Ta4Nb3C7 (R-3m), +1.5% isotropic strain within the (0001) plane / DFT-PBEsol / volume per atom 11.2 A^3/atom